Q: What does r²SCAN on HSE06 geometries give for C on N's site next to a vacancy of N in BN (F-43m) (charge -1, spin 1/2, about Cs symmetry, nucleus: B with 3 N at 1.53 to 1.60 Å, with the most spin) (remark: the sign means little, as η is near 1)?
A: The quadrupole coupling eQVzz/h of ¹¹B is 0.41 MHz.